Calculated properties

formula & space group & system & theory & remark & result \\
\hline
BeAs$_{2}$ & P2$_{1}$/c & (100) slab, 8.4 Å thick & HSE & - & theoretical energy band gap 1.69 eV \\
HgZnC$_{4}$N$_{4}$S$_{4}$ & P1 & neutral C-on-N antisite ($\mathrm{C_{N}}$), supercell of 28 atoms & GW (G0W0 from r2SCAN) & doubtful & theoretical largest spacing between adjacent energy levels near the Fermi level 2.334 eV \\
bismuth oxyselenide & C2/c & (100) slab, 8.3 Å thick & HISS+SOC & doubtful: it includes the strain energy of another functional's geometry & γ$_{surf}$ 0.10 J/m^2 \\
BaMgBiH & P3m1 & (11$\bar{2}$0) slab, 4.8 Å thick & MS-PBEl & doubtful: it includes the strain energy of another functional's geometry & γ$_{surf}$ 0.54 J/m^2 \\
Ga5Ge & Cmmm & (100) surface, 11.7 Å film & SevenNet-0 (machine-learned potential) & - & γ$_{surf}$ 0.22 J/m^2 \\
Zr6InC & R-3 & (11-20) surface, 12.8 Å film & MGGAC & - & E$_{vac}$ − E$_{F}$ 3.57 eV \\
LaYP2 & R-3m & (11-20) surface, 10.2 Å film & GGA-PBEsol & - & γ$_{surf}$ 1.46 J/m^2 \\
K$_{2}$MgH$_{4}$Cr$_{2}$O$_{10}$ & P$\bar{1}$ & Br substituting for O ($\mathrm{Br_{O}}$) (site 3 of 5), substituted fraction x = 1/20 & HSE & - & theoretical HOMO-LUMO gap 2.507 eV; total magnetization of the cell 1 μB; maximum local spin moment 0.805 μB \\